According to r²SCAN with spin–orbit coupling, electrons in Rb3(CO3)F in R-3c has a maximum S²σ/τ at room temperature of 3.0 ×10¹⁰ W/(m K² s), a maximum S²σ/τ at 600 K of 8.4 ×10¹⁰ W/(m K² s) and a maximum S²σ/τ at 900 K of 15 ×10¹⁰ W/(m K² s).
According to r2SCAN, BaSr$_2$P$_2$O$_8$ in No. 166 has an average second-order on-site IFC of Ba atoms of 133 N/m, an average second-order on-site IFC of Sr atoms of 93 N/m, an average second-order on-site IFC of P atoms of 999 N/m and an average second-order on-site IFC of O atoms of 310 N/m.
According to r2SCAN, coulsellite (AlMg$_3$CaNa$_3$F$_{14}$) has an average Na vibrational frequency ω$_{av}$ of 172 1/cm, an average Ca vibrational frequency ω$_{av}$ of 210 1/cm, an average Mg vibrational frequency ω$_{av}$ of 363 1/cm, an average Al vibrational frequency ω$_{av}$ of 470 1/cm and an average F vibrational frequency ω$_{av}$ of 302 1/cm.
At the HSE06 level, Ti$_2$Pb$_3$O$_7$ in No. 139 shows an electronic contribution to the dielectric constant of 6.71, a RI of 2.59, a birefringence of 0.045, an electronic zero-frequency reflectivity R(0) of 0.196 and an α$_{el}$ of 25.0 Å³ per formula unit.
At the r²SCAN with spin–orbit coupling level, Sn$_5$Ir$_6$B$_2$ in No. 189 (remark: The undoped crystal's own electrons and holes change the coefficient by 10 μV/K or more up to 10²¹ per cm³ at 300 K, up to 10²¹ at 600 K and up to 10²¹ at 900 K, and the second set's often at heavier doping and lower temperature too. Those values, of which some even have their sign reversed, hang on the overlap, and on giving electrons and holes the same relaxation time. r2SCAN can close a real gap. HSE06 gives these bands no gap) shows an undoped Seebeck coefficient at room temperature of -4 μV K⁻¹, an undoped Seebeck coefficient at 600 K of 1 μV K⁻¹ and an undoped Seebeck coefficient at 900 K of 6 μV K⁻¹.
According to HSE06 with spin–orbit coupling, hole carriers in orthorhombic Ca$_2$Si in No. 62 has a Seebeck coefficient at 600 K and a carrier concentration of 1e+18 cm⁻³ of 535 μV K⁻¹, a Seebeck coefficient at 600 K and a carrier concentration of 1e+19 cm⁻³ of 342 μV K⁻¹, a Seebeck coefficient at 600 K and a carrier concentration of 1e+20 cm⁻³ of 159 μV K⁻¹ and a Seebeck coefficient at 600 K and a carrier concentration of 1e+21 cm⁻³ of 45 μV K⁻¹.
At the HSE06 level, TiCdO$_3$ in No. 26 shows an electronic contribution to the dielectric constant of 5.52, a RI of 2.35, a birefringence of 0.031, an electronic zero-frequency reflectivity R(0) of 0.162 and an α$_{el}$ of 7.91 Å³ per formula unit.
According to r²SCAN+U, Li2CoW2O8 in P-1 has an energy above the convex hull of 0.0 meV/atom and a D$_{calc}$ of 6.95 g/cc.
According to r2SCAN, Co2Ge in Pnma has an rms vibrational amplitude of cobalt along a single axis at T = 298 K of 0.073 Å and an rms vibrational amplitude of germanium along a single axis at T = 298 K of 0.072 Å.
According to r²SCAN with spin–orbit coupling, n-type carriers in PbCsF$_3$ in No. 161 has a Seebeck coefficient at 600 K and a carrier concentration of 1e+18 cm⁻³ of -543 μV K⁻¹, a Seebeck coefficient at 600 K and a carrier concentration of 1e+19 cm⁻³ of -345 μV K⁻¹, a Seebeck coefficient at 600 K and a carrier concentration of 1e+20 cm⁻³ of -156 μV K⁻¹ and a Seebeck coefficient at 600 K and a carrier concentration of 1e+21 cm⁻³ of -41 μV K⁻¹.
At the r²SCAN with spin–orbit coupling level, hole carriers in AgPS$_3$ in No. 12 shows a Seebeck coefficient at room temperature and a carrier concentration of 1e+18 cm⁻³ of 694 μV K⁻¹, a Seebeck coefficient at room temperature and a carrier concentration of 1e+19 cm⁻³ of 496 μV K⁻¹, a Seebeck coefficient at room temperature and a carrier concentration of 1e+20 cm⁻³ of 298 μV K⁻¹ and a Seebeck coefficient at room temperature and a carrier concentration of 1e+21 cm⁻³ of 110 μV K⁻¹.
According to r2SCAN, CaBiO3 in R3 (remark: signs depend on the cell's orientation) has an electro-optical coefficient r33 of 9.63 pm/V, an electro-optical coefficient r13 of 8.43 pm/V, an electro-optical coefficient r51 of 3.77 pm/V, an electro-optical coefficient r22 of 2.36 pm/V, an electro-optical coefficient r11 of 1.26 pm/V and an electro-optical coefficient r41 of -0.92 pm/V.